r2SCAN meta-GGA run on CaIn2O4 in Cmcm finished: volume = 12.6 A^3/atom
DFT (PBEsol) run on monoclinic Sc4InYN6 in C2/m finished: volume = 11.9 A^3/atom